DFT results

compound  symmetry  case  functional  remark  result  experiment
ordered BeBr0.5Cl1.5  Cm  -  r2SCAN+D3(BJ)  -  enthalpy of formation -1.6 eV per atom  -
L12 Ni3Fe  Pm-3m  -  PBE  -  near-Fermi-level density of states (DOS, window half-width ≈ 0.4 eV) 0.876 states/eV per atom; near-EF spin polarization -59.61 %; largest atomic spin magnetic moment 2.912 μB  ordered moment 3.1 μB (single crystal, for Fe, 300 K, atomically ordered, neutron scattering)
HfTiN2  P4/mmm  -  revTPSS  -  near-Fermi-level density of states (DOS, window half-width ≈ 0.4 eV) 0.384 states/eV per atom  -
GaSc3N4  P-43m  neutral Sc vacancy, 32-atom cell, from the pure elements  r2SCAN  doubtful: it includes the strain energy of another functional's geometry  ΔEf 9.5 eV  -